Simulation summary

Compound  Symmetry  Case  Functional  Remark  Result
TiAlO3  R-3  +1% biaxial strain in the (0001) plane, other dimensions held  DFT-r2SCAN  -  lowest zone-centre optic mode frequency (negative when imaginary) -613.8 cm-1
MgLi  P-6m2, No. 187  -  DFT-PBEsol  -  average volume per atom 21.0 A^3/atom
Ga5InP4As2  P3m1, No. 156  -  DFT-PBEsol  without LO-TO splitting  maximum zone-center phonon frequency (no LO-TO splitting) 371 cm-1
PdTa  P4/mmm, No. 123  -  DFT (LDA)  -  average DOS within approximately ±0.2 eV of the Fermi level 0.718 states/eV per atom; average band velocity magnitude at E_F 5.338 10⁵ m/s